* Mg2Au (space group Pnma): r2SCAN meta-GGA heat of formation -0.5 eV per atom
* La3Ag8Al3 (space group C2/m): r2SCAN meta-GGA volume 22 Å^3/atom
* Cs3CuCl5 (space group Ibam): r2SCAN+rVV10 B0 15 GPa
* NaBiCu2F8 (space group I422): r2SCAN meta-GGA spacing between the uppermost valence band and the next one of like spin 0.00 eV
* SrCa3Mg8 (space group R3m): r2SCAN meta-GGA strontium electric field gradient (Vzz) -0.35 ×10²¹ V/m², electric field gradient asymmetry η at the strontium nucleus 0.00, absolute value of the nuclear quadrupole coupling constant of strontium 2.61 MHz, highest nuclear quadrupole resonance frequency of strontium 0.435 MHz
* FrNa2BS3 (space group Pmmn): r2SCAN+rVV10 average Bader volume of Fr 42.3 Å^3, average Bader volume of Na 9.6 Å^3, average Bader volume of B 4.4 Å^3, average Bader volume of S 35.9 Å^3
* SrCu3Ge (space group P4/nmm): r2SCAN meta-GGA heat of formation -0.2 eV per atom
* LaCuGeF (space group P4/nmm): r2SCAN meta-GGA bare conduction-electron plasma energy Ep 3.44 eV, lowest of the three principal unscreened plasma energies 0.53 eV, position of the lowest plasmon resonance 1.31 eV, photon-energy span of the clear window above the plasmon 0.00 eV, total solar absorptance of an opaque surface 57 %, luminous transmittance T_lum for a 10 nm thin film 26 %
* TiRhCuZn (space group I-4m2): r2SCAN meta-GGA titanium electric field gradient (Vzz) 0.14 ×10²¹ V/m², electric field gradient asymmetry η at the titanium nucleus 0.00, absolute value of the nuclear quadrupole coupling constant of titanium 0.859 MHz, highest nuclear quadrupole resonance frequency of titanium 0.184 MHz, rhodium electric field gradient (Vzz) -4.71 ×10²¹ V/m², electric field gradient asymmetry η at the rhodium nucleus 0.00
* La2PtAl3 (space group R-3m): r2SCAN meta-GGA interband imaginary permittivity ε″ at 3 eV 11, interband imaginary permittivity ε″ at 5 eV 8.9
* Ca2BiSbO6 (space group R3): r2SCAN meta-GGA B0 122 GPa
* Ba4GeAs4 (space group P42/nmc): r2SCAN+rVV10 electron effective mass 0.63 mₑ